Simulation summary

We ran ωB97M-V//ωB97X-D3(BJ) on the gas-phase dissociative ionization e⁻ + TeMe(vinyl) → TeMe + C2H3⁺ + 2 e⁻ (remark: not checked against measurements) and found that its E_th (thermochemical, 0 K) is 11.04 eV. We ran PBE0-D3(BJ) on gaseous Zr(CH2tBu)(NMe2)3 and found that its coordination bond length Zr-C, central atom to ligand is 2.276 Å, its coordination bond length Zr-N, central atom to ligand is 2.033 Å, its IAO charge on the central Zr is 1.35 e and its net atomic charge of the central zirconium atom by Bader partitioning is 2.32 e. When W (tungsten) (Im-3m, cubic) is calculated with r2SCAN + spin-orbit coupling (remark: not checked against measurements), the electron-phonon mass enhancement parameter λ is 0.227, the λ_tr is 0.229 and the logarithmically averaged phonon energy ħω_log is 19.4 meV. Measurements on W (Im-3m) find an electron–phonon coupling constant of 0.26 (femtosecond pump-probe reflectivity). When the reaction Al* + 3 F* + 2 H2(g) → Al vacancy + AlH2F(g) + 2 HF(g) at a top Al atom (originally bonded to 3 F and 3 O) on α-Al2O3(0001) slab with a fluorinated surface holding 10.2 F per nm² (on a reconstructed surface, cell area 1.37 nm²) is calculated with rev-vdW-DF2//r2SCAN+rVV10 (remark: r2SCAN+rVV10 missed its lab check on which materials etch; the starting site has a lower form; the surface has many rebuilt forms, and lower ones may exist), the overall reaction energy per atom removed is 7.31 eV.